Computed values

We ran r2SCAN with spin–orbit coupling on conduction electrons in cubic YOF (space group #216) and found that its thermopower at 300 K for a doping level of 1e+18 cm⁻³ is -683 μV/K, its thermopower at 300 K for a doping level of 1e+19 cm⁻³ is -485 μV/K, its thermopower at 300 K for a doping level of 1e+20 cm⁻³ is -289 μV/K and its thermopower at 300 K for a doping level of 1e+21 cm⁻³ is -118 μV/K.